[binary-encounter-Bethe (BEB) theory on Hartree-Fock orbitals with an ωB97M-V threshold] gaseous (SiMe2O)3, name: hexamethylcyclotrisiloxane (remark: not checked against measurements): total ionization cross section at an incident electron energy of 70 eV = 28.3 Å², total ionization cross section at an incident electron energy of 100 eV = 27.9 Å², total ionization cross section at an incident electron energy of 200 eV = 22.4 Å², total ionization cross section at an incident electron energy of 500 eV = 13.3 Å², total ionization cross section at an incident electron energy of 1000 eV = 8.07 Å²